Relaxed structures from a DFT study of the gas-phase protolysis ScBr2I + HI → ScBrI2 + HBr

They can include metastable forms and fragments. Learned potentials proposed many of the starting structures.

A free molecule (1 Br, 2 I and 1 Sc atoms, singlet), relaxed in ωB97X-D3(BJ):
4
pbc="F F F"
Sc -0.049 -0.002 -0.012
Br -2.37 -0.151 -0.632
I 1.377 -2.168 0.218
I 1.042 2.321 0.426

The reactants' complex (2 Br, 1 H, 2 I and 1 Sc atoms, singlet), relaxed in ωB97X-D3(BJ):
6
pbc="F F F"
Sc 0.125 -0.179 0.859
Br -2.231 -0.245 1.412
Br 1.216 -2.308 0.491
I 1.573 1.9 1.576
I 0.1 0.966 -1.777
H -0.784 -0.135 -2.561
